According to r2SCAN, Rh3PdGe2 in Pmc21 has a density of states at the Fermi level of 0.61 per eV per atom. According to r2SCAN, ZrGaSn in Cmcm has an atomic volume of 20.6 Å^3/atom. According to r²SCAN+rVV10, Tl2AgBr3Cl in Amm2 has a size of the spin moment per silver atom with spin-orbit interaction included of 0.26 μB. According to r2SCAN, YRuRhSi2 in I-4m2 has a L* (CIELAB colour) of 77, a redness (a*) of -5, a b* of 11 and a CIE 1976 a,b chroma of 12. According to r²SCAN shifted to the HSE06 gap + spin-orbit coupling, PoS2 in C2/m has an index of refraction at 13° to the a-axis for a wavelength of 589 nm of 3.21, a RI at 589 nm (along b) of 5.20 and an index of refraction at 589 nm for light polarized 11° from the c-axis of 5.80. At the r2SCAN level, UReB3 in P63/mmc shows a real permittivity ε′ at 633 nm of 7.7 and an ε2 at 633 nm of 24. At the HSE06 level, NbOF3 in Cmcm shows a computed band gap of 4.04 eV. According to r2SCAN, RhTi6N4 in Cmcm has an average QTAIM atomic volume of Rh of 23.3 Å^3, an average QTAIM atomic volume of Ti of 9.0 Å^3 and an average QTAIM atomic volume of N of 11.6 Å^3. At the r²SCAN shifted to the HSE06 gap level, K6U5O15(AsO4)2 in P21/c shows a long-wavelength index of refraction of 1.82, an ε∞ of 3.32, an index of refraction at 589 nm of 1.86, a double refraction at long wavelengths of 0.078, a birefringence value (Δn) at λ = 589 nm of 0.059 and an Abbe no. of 26. According to r2SCAN, AgAu5Si in P4/mmm has a formation energy per atom of -0.02 eV atom⁻¹. At the r²SCAN+rVV10 level, Hg2GeS4 in I-42m shows a NN Ge–S separation of 2.22 Å and a NN Hg–S separation of 2.55 Å. According to r²SCAN+rVV10, C6H15Cl3N3Sc in P21/m has a single-crystal elastic constant C46 of 1.5 GPa. At the r2SCAN level, Sr2Pd3Ge4Si in P-4m2 shows a reflectance (λ = 450 nm) of 44 %, a reflectance (λ = 550 nm) of 54 %, a reflectance (λ = 633 nm) of 59 % and a reflectance (λ = 650 nm) of 60 %. According to r2SCAN, Y5NiCu4 in P4/mmm has a number of 4d electrons per yttrium atom in filled states of 2.3, an Y 4d-band center vs. EF (occupied states) of -2.00 eV, a number of 3d electrons per nickel atom in filled states of 8.9, a Ni 3d-band center vs. EF (occupied states) of -1.74 eV, a number of 3d electrons per copper atom in filled states of 9.7 and a Cu 3d-band center vs. EF (occupied states) of -3.17 eV. According to r²SCAN+rVV10 shifted to the HSE06 gap, CsAgCu2S2 in C2/m has an energy at which direct absorption first reaches 1 per micrometre of 3.01 eV, a computed absorption onset relative to the band gap of 0.36 eV, an energy at which direct absorption first reaches 10 per micrometre of 3.14 eV, a linear absorption coefficient (direct transitions, 589 nm) of 0.00 per μm and a η_max of an ideal 0.5 μm thick solar cell (direct transitions only) of 3.8 %. At the r²SCAN+U level, K2Ni3PdF12 in R-3m shows a Weiss constant θ of -32 K. According to r2SCAN, Ca2CuGe3 in P6/mmm has a single-crystal elastic constant C11 of 172 GPa, a single-crystal elastic constant C12 of 48.5 GPa, a single-crystal elastic constant C13 of 19.3 GPa, a single-crystal elastic constant C33 of 89.6 GPa and a single-crystal elastic constant C44 of 31.1 GPa. According to r2SCAN, TmAl in Pbcm has a L* (CIELAB colour) of 79, a redness (a*) of 2, a b* of 3 and a CIE 1976 a,b chroma of 4. At the r2SCAN level, Cr5Si3B in P63/mcm shows an EFG tensor eigenvalue Vzz for Si of -3.38 ×10²¹ V/m², a Si-site field-gradient asymmetry parameter of 0.88, an EFG tensor eigenvalue Vzz for B of 0.56 ×10²¹ V/m², a B-site field-gradient asymmetry parameter of 0.00, an unsigned quadrupole coupling constant (QCC) of B of 0.546 MHz and a maximum boron nuclear quadrupole resonance (NQR) frequency of 0.273 MHz. At the r²SCAN+rVV10 level, Ba3NbAs3O in Pnma shows an unsigned quadrupole coupling constant (QCC) of O of 0.210 MHz and a maximum oxygen nuclear quadrupole resonance (NQR) frequency of 0.061 MHz. At the r²SCAN shifted to the HSE06 gap + spin-orbit coupling level, RbAgBiF5 in C2/c shows an index of refraction at 589 nm for light polarized 21° from the c-axis of 1.62, an index of refraction at 34° to the a-axis for a wavelength of 589 nm of 1.66 and a RI at 589 nm (along b) of 1.66. At the r2SCAN level, Sc4Al3 in P6/mmm (remark: metallic, and in good metals electrons carry most of the heat) shows a κel at 300 K from the Wiedemann–Franz relation of 16 W/(m·K), a Pugh's ductility index (B/G) of 1.61, a longitudinal wave speed cL of 6.75 km s⁻¹, a shear-wave speed cs of 3.94 km s⁻¹, an average speed of sound of 4.37 km s⁻¹, a ΘD of 477 K and a κph,min of 1.1 W/(m·K). According to r2SCAN, TiNb5Sn2 in P-4m2 has a density of states at the Fermi energy including spin-orbit interaction of 1.31 per eV per atom. According to r2SCAN, Ca2FePt3Ge4 in P-4m2 has a formation energy per atom of -0.70 eV atom⁻¹.